Calculations on an arsenic-on-oxygen substitution (site 1 of 3) in brownmillerite Al$_2$Ca$_2$O$_5$ (5% As-doped) with DD-RSH-CAM yield a calculated gap between the highest occupied and lowest unoccupied levels of 3.083 eV, a net spin magnetic moment per cell of 1 Bohr magnetons and a largest local spin magnetic moment μ$_{spin}$ of 0.426 Bohr magnetons.
Calculations on orthorhombic FeLi$_2$SiO$_4$ [Pmn2$_1$] with PBEsol+DMFT yield a largest lasting magnetic moment of any d shell in the paramagnetic regime of 3.852 Bohr magnetons and a largest instantaneous d-electron local moment of 3.872 Bohr magnetons.
Calculations on tetragonal AlMo [P4/nmm] with PBEsol yield a C$_{33}$ of 260.4 GPa, a C$_{44}$ of 132.1 GPa, a VRH Poisson's ratio of 0.248, a longitudinal sound speed in the polycrystalline material of 6.839 km/s, an isotropic aggregate V$_S$ of 3.960 km/s and a Debye temperature Θ$_D$ from the average sound velocity of 530.0 K.
Calculations on an indium-on-calcium substitution (site 2 of 3) in monoclinic Hf$_4$Ca$_3$SrO$_{12}$ [Pm] (substitution level 1/6) with r2SCAN+rVV10 yield a net spin magnetic moment per cell of 1 Bohr magnetons and a largest local spin magnetic moment μ$_{spin}$ of 0.229 Bohr magnetons.
Calculations on hexagonal CuPd$_2$Pt$_6$ [P-6m2] with HSE06 yield an average DOS within approximately ±0.4 eV of the Fermi level of 0.783 states/eV per atom.
With r2SCAN, we obtain for a copper-on-gold substitution in trigonal ZnAg$_7$Au$_3$ [P3] (substitution level 1/9) an energy of substitution of 0.44 eV.
With BEEF-vdW, we obtain for orthorhombic Al$_5$Pd$_2$Ba [Immm] (remark: doubtful: it includes the strain energy of another functional's geometry) an enthalpy of formation of -0.56 eV/atom.
With HISS+SOC, we obtain for monoclinic HgCu$_2$GeS$_3$Te(010) [Cm] (4.0 Å slab) a calculated band gap of 2.54 eV.
Calculations on a zinc-on-cadmium substitution (site 1 of 2) in monoclinic SnCd$_4$Se$_5$ [C2/m] (substitution level 1/12) with HSE06 yield an average DOS within approximately ±0.4 eV of the Fermi level of 0.079 states/eV per atom.
With r2SCAN+rVV10, we obtain for neutral interstitial vanadium in rhombohedral GaCrV$_2$O$_6$ [R3] (supercell size: 40 atoms, reference: pure elements) (remark: doubtful: it includes the strain energy of another functional's geometry) an E$_{form}$ of 0.88 eV.
With r2SCAN, we obtain for a neutral Se-on-Sn antisite in Ag2CuSnSe4 [I-42m] (32-atom cell) an average outward displacement of the defect's nearest neighbors of 0.004 Å and a largest displacement magnitude among host-lattice atoms of 0.071 Å.
Calculations on tetragonal CoFe$_2$B$_2$(101) [P4/mbm] (6.3 Å slab) with HSE06 (remark: doubtful: it includes the strain energy of another functional's geometry) yield an E$_{surf}$ of 3.05 J/m^2.